DFT results

Task: estimate the DFT-r2SCAN result for CaAl2C2 (space group Pnma).
Answer: calculated least direct gap 1.70 eV

Task: estimate the DFT-r2SCAN result for Mo6 Na1 S8 (space group No. 148).
Answer: shear modulus 20 GPa and Young's modulus 52 GPa

Task: estimate the HSE06, with r2SCAN's spin-orbit correction result for Ge2 N4 Sn1 (space group No. 166) (wavelength: 355, thickness: 2000, diameter: 50, bias: 3, gap: HSE06, bands: semilocal, electron mobility: 294) (remark: with an input set by hand).
Answer: calculated band gap in the photodiode 3.06 eV

Task: estimate the DFT-r2SCAN result for Lu3 N4 Zr1 (space group No. 65).
Answer: shear modulus 165 GPa and Young's modulus 391 GPa

Task: estimate the DFT-r2SCAN result for Ge2 Hf1 Ni2 Ti1 (space group No. 115).
Answer: volume 15.6 Å³ per atom

Task: estimate the r2SCAN+rVV10 result for the (100) surface of KLiMgSiS4 (space group I-4).
Answer: ionization potential 6.38 eV

Task: estimate the Boltzmann equation in r2SCAN result for As2 Hg1 (space group No. 33) (temperature: 300).
Answer: mean lattice thermal conductivity at 300 K by the Boltzmann equation in r2SCAN 0.81 W/(m K), lattice thermal conductivity in its worst direction at 300 K by the Boltzmann equation in r2SCAN 0.58 W/(m K), ratio of the best direction's lattice thermal conductivity to the worst's at 300 K by the Boltzmann equation in r2SCAN 1.72, mean width of the phonons, as a share of their frequency, at 300 K by the Boltzmann equation in r2SCAN 3.44 % and share of the lattice thermal conductivity that is tunnelling between modes at 300 K by the Boltzmann equation in r2SCAN 8.44 %

Q: What does TASK give for Ga3AlTeSe3 (space group Cm)?
A: The calculated band gap is 1.82 eV.

Q: What does optB86b-vdW give for Os1 Pt2 (space group No. 164)?
A: The density is 21.54 g/cm³, the energy above competing phases is 90 meV/atom and the states at Fermi level is 1.16 per eV per atom.

Q: What does DFT-PBEsol give for the (001) surface of Ho4Sb3 (space group I4/mmm)?
A: The surface energy is 0.65 J/m².

Task: estimate the DFT-HSE06 result for Cu2 La1 Li1 O4 (space group No. 139) (remark: without spin-orbit coupling).
Answer: density-of-states mass of the holes in HSE06 4.54 mₑ, complexity factor of the holes in HSE06 17.8, hole mass in HSE06, in the lightest direction 0.44 mₑ, least vertical distance from the holes' band to the next, near its edge, in HSE06 0.61 eV, assured complexity factor of the holes in HSE06 17.8 and assured density-of-states mass of the holes in HSE06 4.54 mₑ

Task: estimate the DFT-r2SCAN result for Hf1 Nb4 Ta2 (space group No. 139).
Answer: bulk modulus 163 GPa

Task: estimate the DFT-HSE06 result for Sn2GeI6 (space group R-3).
Answer: calculated band gap 2.44 eV

Task: estimate the strained cells' stresses (r2SCAN) result for Ag1 Sc1 Te2 (space group No. 186) (temperature: 900, bands: hse06, carriers: holes, doping: 19).
Answer: longitudinal modulus, as AMSET was given it 73 GPa

Q: What does r2SCAN+U give for LiNbO3-type ZnTiO3 (space group No. 161)?
A: The shear modulus is 82 GPa and the Young's modulus is 217 GPa.

Q: What does DFT-r2SCAN give for K5Na2LiSi8 (space group P21) (temperature: 300)?
A: The lattice thermal conductivity in its best direction at 300 K by the Boltzmann equation in r2SCAN is 0.49 W/(m K), the mean lattice thermal conductivity with one isotope of each element at 300 K by the Boltzmann equation in r2SCAN is 0.43 W/(m K), the share of the heat-carrying phonons' scattering that is by four-phonon collisions at 300 K by the Boltzmann equation in r2SCAN is 13.0 %, the free path beyond which half of the heat is carried at 300 K by the Boltzmann equation in r2SCAN is 6.8 nm, the lattice thermal conductivity along a at 300 K by the Boltzmann equation in r2SCAN is 0.38 W/(m K) and the lattice thermal conductivity along b at 300 K by the Boltzmann equation in r2SCAN is 0.43 W/(m K).

Q: What does DFT-r2SCAN give for corundum Ir2O3?
A: The volume is 11.0 Å³ per atom.

Q: What does r2SCAN, with independent particles give for Sc4ZrAu5 (space group C2/m) (gap: HSE06, wavelength: 248, period: 100, width: 30, height: 150)?
A: The film's refractive index n at 248 nm is 2.59 and the film's extinction coefficient k at 248 nm is 1.51.

Q: What does DFT-r2SCAN give for alpha-Zr5Si4(103) surface?
A: The surface energy is 2.08 J/m².

Q: What does perturbation theory (r2SCAN) give for Co4 Sb9 Sn3 Y1 (space group No. 146) (temperature: 300, bands: hse06, carriers: electrons, doping: 19)?
A: The electronic permittivity, as AMSET was given it is 37.8.

Task: estimate the DFT-r2SCAN result for Co1 Mn1 Zn2 (space group No. 139).
Answer: formation energy -0.13 eV per atom

Q: What does PBEsol, with HSE06's band energies give for H4 K2 Pt1 (space group No. 123) (carriers: electrons)?
A: The electron mobility from full matrix elements, along the best axis is 110 cm²/(V s), the electron mobility in the basal plane, where the crystal is tetragonal, trigonal or hexagonal is 31 cm²/(V s), the electron mobility along c, where the crystal is tetragonal, trigonal or hexagonal is 110 cm²/(V s), the weighted electron mobility, the mobility times the density-of-states mass to the power 3/2 is 15 cm²/(V s), the momentum relaxation time of electrons is 10 fs and the size of the Seebeck coefficient with 10¹⁸ electrons per cm³, by that model is 380 μV/K.

Q: What does DFT-HSE06 give for cubic LaAlO3 (space group No. 221)?
A: The formation energy is -3.44 eV per atom.
Experiment gives LaAlO3 (perovskite, R-3c) a formation enthalpy of -1801.6 kJ/mol (298 K).

Q: What does r2SCAN+rVV10 give for Mn6Al5Si6 (space group I4mm)?
A: The volume is 11.8 Å³ per atom.

Q: What does r2SCAN+rVV10 give for Be3Te5 (space group P42/nnm)?
A: The shear modulus is 20.6 GPa and the Young's modulus is 51.3 GPa.

Q: What does full matrix elements in PBEsol, on HSE06's bands give for 3C-SiC (remark: not converged)?
A: The hole mobility from full matrix elements is 170 cm²/(V s).

Q: What does DFT-r2SCAN give for Al2Si2O7 (space group C2/c)?
A: The bulk modulus is 146 GPa.

Q: What does DFT-r2SCAN give for the (211) surface of ScFe3Co4 (space group Im-3m)?
A: The surface energy is 2.51 J/m².

Q: What does r2SCAN+rVV10 give for Al1 Br6 Sc1 (space group No. 146) (temperature: 300)?
A: The lattice thermal conductivity along c at 300 K by the Boltzmann equation in r2SCAN is 0.67 W/(m K).

Task: estimate the r2SCAN+U result for Co1 K1 Mn2 O6 (space group No. 162) (temperature: 300).
Answer: share of the heat-carrying phonons' scattering that is by four-phonon collisions at 300 K by the Boltzmann equation in r2SCAN+U 10.0 % and free path beyond which half of the heat is carried at 300 K by the Boltzmann equation in r2SCAN+U 32.4 nm

Task: estimate the r2SCAN+U, quasi-harmonic to first order result for Er2Mo2O7 (space group I41/a).
Answer: mean linear thermal expansion at 300 K by r2SCAN+U 10.0 10⁻⁶/K, mean linear thermal expansion from 300 to 1000 K by r2SCAN+U 11.1 10⁻⁶/K, mean Grüneisen parameter at 300 K by r2SCAN+U 2.22 and thermal pressure coefficient at 300 K by r2SCAN+U 5.91 MPa/K

Task: estimate the DFT-r2SCAN result for Lu2S3 (space group R-3c) (temperature: 300).
Answer: lattice thermal conductivity along c at 300 K by the Boltzmann equation in r2SCAN 7.66 W/(m K)